Computed values

We ran DFT-r2SCAN on a Pt3SmGe(201) slab [P4/nmm] and found that its electron work function is 4.39 eV. When the neutral Lu vacancy (V_Lu) in Lu16O23 [P1] (Lu-rich growth conditions) is calculated with DFT-r2SCAN, the E_f is 4.61 eV.